Computed values

β-ZrF4(100) with one added ZrF4 unit, reaction Zr* + 4 F* + 2 CH3CN(g) → ZrF4(CH3CN)2(g) at the added Zr atom (originally bonded to 6 F), 1.54 nm² cell
functional: ωB97M-V//r²SCAN+rVV10
remark: not checked against measurements
overall reaction energy per removed atom: 0.76 eV

unpassivated CoO(100) surface, reaction Co* + 2 HCl(g) + NH3(g) → Co vacancy holding 2 H + CoCl2(NH3)(g) at a top Co atom (originally bonded to 5 O), surface unit cell of 1.42 nm²
functional: RPBE//r²SCAN+rVV10
remark: not checked against measurements; a structure isn't fully relaxed
overall reaction energy per removed atom: -1.57 eV